Simulation summary

formula & space group & system & theory & remark & result \\
\hline
ordered MgHf$_{0.5}$Zr$_{0.5}$N$_2$ & P2/m & gallium atom occupying a magnesium lattice site (Ga$_{\mathrm{Mg}}$) (site 1 of 2), 1 out of 8 & r2SCAN+D3(BJ)-ATM+SOC & - & ΔE$_{sub}$ 2.95 eV \\
In$_5$GaTe$_4$Se$_2$ & P3m1 & neutral vacancy on the tellurium sublattice (V$_{\mathrm{Te}}$) (site 4 of 4), cell size N$_{atoms}$ = 36 & HISS & - & DOS within ~0.4 eV of E$_F$ 0.275 states/eV per atom \\
LiCN4H2O & - & Si substituting for C in a sheet, 1 in 4 & HSE06 & doubtful & electron affinity χ 1.43 eV \\
antarcticite (CaH$_{12}$O$_6$Cl$_2$) & - & neutral vacancy on the oxygen sublattice (V$_{\mathrm{O}}$) (4-fold site), 42-atom simulation cell, with respect to the elemental phases & optB86b-vdW & doubtful: it includes the strain energy of another functional's geometry & ΔE$_f$ 3.47 eV \\